Calculated properties

Formula  Space group  System  Theory  Remark  Result
tetragonal silicon(IV) sulfide(110) surface  I-42d, #122  13.3 Å film  DFT-PBEsol  doubtful: it includes the strain energy of another functional's geometry  E_surf 0.79 J m-2
Al2 C1 Te1  -  (11-20) surface slab, about 7 Å thick (on the ordered crystal's own axes), with S for the outermost Te  DFT-PBE  -  electron affinity χ 4.02 eV
Cd1 O4 Sn1 Zn1  Pmma, #51  neutral Sn vacancy (V_Sn), 28-atom cell  WC  doubtful: the moment doesn't fit the electron count, so bands are partly filled on this k-mesh  net spin magnetic moment per cell 3.75 Bohr magnetons; maximum local spin moment 0.803 Bohr magnetons
O4 Ta1 W1(010) surface  Cmmm, #65  10.7 Å film  DFT-PBE  -  electronic density of states near the Fermi level (within about 0.2 eV) 0.440 states/eV per atom
Hg1 S4 Zn3(11-20) surface  P3m1, #156  3.9 Å film  PBE+D3(BJ)  -  E_vac − E_VBM 6.17 eV
YTiAl2O6  R3  -  DFT-PBEsol  -  maximum local spin moment 0.754 Bohr magnetons
elemental potassium  -  (001) surface slab, about 8 Å thick, with Pb for the outermost K  DFT-PBEsol  -  ⟨dNN⟩ 3.195 angstrom; vertical distance between the top and bottom atoms 2.832 angstrom; distance from a substituted site to the nearest host atom in the film 3.921 angstrom
Co1 Fe1 Mn1 Ni5  P4/mmm, #123  -  revPBE  -  electronic density of states near the Fermi level (within about 0.4 eV) 1.218 states/eV per atom; DOS spin polarization near EF -44.63 %; maximum local spin moment 2.987 Bohr magnetons
Ti  Fm-3m  (110) surface, 11.5 Å film  DFT-PBEsol  -  electronic density of states near the Fermi level (within about 0.2 eV) 1.552 states/eV per atom
Al3 Ga2 In1 N6  Cm, #8  neutral In antisite on the Ga site (In_Ga) (site 2 of 2), 36-atom cell  DFT-PBE  -  mean outward NN displacement Δr around the defect 0.151 angstrom; largest displacement magnitude among host-lattice atoms 0.162 angstrom
thenardite (anhydrous sodium sulfate)  -  (001) slab, 6.2 Å film  DFT-PBEsol  -  electron affinity χ 2.25 eV
Al2 Ga1 P3(11-20) surface  P3m1, #156  3.9 Å film  PET-OMat-S (machine-learned potential)  -  E_surf 0.67 J m-2
Al1 Au1 Se2  Pmn21, #31  freestanding sheet, 4 layers  DFT (LDA)  -  electron affinity χ 4.53 eV
C3 Nb1 Ta2(001) surface  Immm, #71  4.8 Å film  PET-OMat-S (machine-learned potential)  -  E_surf 3.07 J m-2
S3 Se1 Zn4  P-43m, #215  -  DFT-PBEsol  -  longitudinal sound speed in the polycrystalline material 5.138 km s⁻¹; vt (polycrystal) 2.709 km s⁻¹; Debye temperature (elastic) 332.2 K
Mo2 Ta2 W1(010) surface  Cm, #8  6.8 Å film  EAM (force field)  -  E_surf 2.20 J m-2
WMoS2Se2  Pm  -  PET-MAD-S 1.6+D3(BJ) (machine-learned potential)  -  GH 35.74 GPa; Hill Young's modulus EH 87.35 GPa; VRH Poisson's ratio 0.222
GeSiCSn  R3m  (11-20) surface, 3.7 Å film  DFT-PBE  -  electron affinity χ 3.94 eV
B4 Nb1 W3  Amm2, #38  N on the B site (N_B) (site 3 of 3), 1 in 12  DFT-PBE  -  lattice parameter a 6.174 angstrom; b-axis lattice constant 3.167 angstrom; cell length c 8.842 angstrom; mean dopant–neighbour distance over the 2 closest atoms 2.026 angstrom; ΔV/V (per-atom volumes) 1.105 %
Cs2ClBr  P4/mmm  S substituting for Cl, 1 in 8  r2SCAN+rVV10  -  net spin magnetic moment per cell 1 Bohr magnetons; maximum local spin moment 0.509 Bohr magnetons
Al3 Ga1 O6  Cm, #8  -  DFT (LDA)  -  formation energy -3.04 eV/atom
Ge1 Ni1 Pd1 Si1(100) surface  Pmn21, #31  5.2 Å film  DFT (LDA)  doubtful: it includes the strain energy of another functional's geometry  E_surf 1.77 J m-2
rutile germanium oxide  -  P on the O site (P_O), 1 in 16  SevenNet-0 (machine-learned potential)  -  substitution energy E_sub 6.13 eV
A15 Mo3Ir  -  -  PBEsol+SOC  -  electronic density of states near the Fermi level (within about 0.4 eV) 1.100 states/eV per atom